## Sr₂CoPdO₅ in Cmc2₁, orthorhombic
r²SCAN results
Curie Weiss temperature: -105 K

## BiRu₂O₆ in P3̄1m, trigonal
r²SCAN results
Curie Weiss temperature: 149 K

## Cr2VS4 in Cm
r²SCAN results
Curie Weiss temperature: -104 K

## MgMnN₂ in R3̄m, rhombohedral
r²SCAN results
Curie Weiss temperature: -191 K

## Mg₂ZrAg in P4/mmm, tetragonal
r²SCAN results
Curie Weiss temperature: 97 K

## LiBa₃Ir₂O₉ in P6₃/mmc, hexagonal
r²SCAN results
Curie Weiss temperature: -117 K

## CrRh₆Cu in P4/mmm, tetragonal
r²SCAN results
remark: With all its spins parallel, the crystal lies 1.7 meV per spin above this order in r2SCAN, which is far more than in the model. So its spins don't follow the model, and none of these values can be relied on
Curie Weiss temperature: 611 K

## Y₄CoSe₃ in P2/c, monoclinic
r²SCAN results
Curie Weiss temperature: -279 K
magnon bandwidth: 391 meV
fastest magnon speed: 210 km/s
slowest magnon speed: 86 km/s

## Sr3Fe2RuO9 in P-3m1
r²SCAN results
Curie Weiss temperature: 79 K

## ZrMnSb₂ in C2/m, monoclinic
r²SCAN results
Curie Weiss temperature: -144 K

## ZrTi3Sb2 in Pmc21
r²SCAN results
Curie Weiss temperature: -81 K
slowest magnon speed: 58 km/s

## VMoMnFeAl in R3m, rhombohedral
r²SCAN results
Curie Weiss temperature: -35 K

## Co₃Ga₂Al₂ in R3̄m, rhombohedral
r²SCAN results
remark: With all its spins parallel, the crystal lies 7.9 meV per spin above this order in r2SCAN, which is far more than in the model. So its spins don't follow the model, and none of these values can be relied on
Curie Weiss temperature: 319 K

## FeOTe in Cmmm, orthorhombic
r²SCAN results
Curie Weiss temperature: -479 K

## Fe₂NiAl₄ in I4/mmm, tetragonal
r²SCAN results
Curie Weiss temperature: -68 K
fastest magnon speed: 170 km/s

## Ti₂MnNiIr₂Ga₂ in P4̄m2, tetragonal
r²SCAN results
Curie Weiss temperature: -27 K

## Sc₄Co₂RuGa in R3̄m, rhombohedral
r²SCAN results
Curie Weiss temperature: -33 K

## WMn4Ru in F-43m
r²SCAN results
Curie Weiss temperature: -1760 K

## Sc₂NbCo₂ in Immm, orthorhombic
r²SCAN results
remark: The state that began with all its spins parallel has moments of quite other sizes, and lies 1.9 meV per spin above this order in r2SCAN, which is far less than in the model. So its spins don't follow the model, and none of these values can be relied on
Curie Weiss temperature: 40 K

## Ti₄CoSn in P4/mcc, tetragonal
r²SCAN results
Curie Weiss temperature: 11 K

## La₂Cr₂Ge₂N in C2/m, monoclinic
r²SCAN results
Curie Weiss temperature: -639 K

## VRhIrGa in I4̄m2, tetragonal
r²SCAN results
Curie Weiss temperature: 20 K

## SrFeIrAs₂ in I4̄m2, tetragonal
r²SCAN results
Curie Weiss temperature: -825 K

## Ti₅MoGa₂ in P4̄m2, tetragonal
r²SCAN results
Curie Weiss temperature: 81 K